formula; symmetry; method; elastic constant C33 [GPa]; elastic constant C44 [GPa]; Poisson's ratio (Hill average); longitudinal speed of sound in a polycrystal [km/s]; transverse speed of sound in a polycrystal [km/s]; elastic Debye temperature [K]
MgTe; R3m, #160; r2SCAN meta-GGA; 62.32; 11.62; 0.340; 3.849; 1.894; 195.8